Simulation summary

crystal  space group  functional  result
La2Rh4ZnAs3  P-4m2, tetragonal  r2SCAN meta-GGA  zz component of the La electric-field-gradient tensor in its principal axis system -1.12 ×10²¹ V/m²; quadrupole asymmetry parameter for lanthanum 0.39; magnitude of the La quadrupole coupling constant 5.59 MHz; max. NQR freq. (La) 1.18 MHz; zz component of the Zn electric-field-gradient tensor in its principal axis system 1.53 ×10²¹ V/m²; quadrupole asymmetry parameter for zinc 0.00
Mg2Pd6Cu  P4_2/mnm, tetragonal  r2SCAN meta-GGA  zz component of the Mg electric-field-gradient tensor in its principal axis system 0.25 ×10²¹ V/m²; quadrupole asymmetry parameter for magnesium 0.82; magnitude of the Mg quadrupole coupling constant 1.19 MHz; max. NQR freq. (Mg) 0.325 MHz; zz component of the Cu electric-field-gradient tensor in its principal axis system 1.50 ×10²¹ V/m²; quadrupole asymmetry parameter for copper 0.77
Mg2HgCdS4  I-42m, tetragonal  r2SCAN meta-GGA  zz component of the S electric-field-gradient tensor in its principal axis system 4.82 ×10²¹ V/m²; quadrupole asymmetry parameter for sulfur 0.83; magnitude of the S quadrupole coupling constant 8.09 MHz; max. NQR freq. (S) 4.48 MHz
ScRh3B4  P63/m  r2SCAN meta-GGA  zz component of the Sc electric-field-gradient tensor in its principal axis system -0.44 ×10²¹ V/m²; quadrupole asymmetry parameter for scandium 0.00; magnitude of the Sc quadrupole coupling constant 2.36 MHz; max. NQR freq. (Sc) 0.505 MHz; zz component of the Rh electric-field-gradient tensor in its principal axis system 4.97 ×10²¹ V/m²; quadrupole asymmetry parameter for rhodium 0.51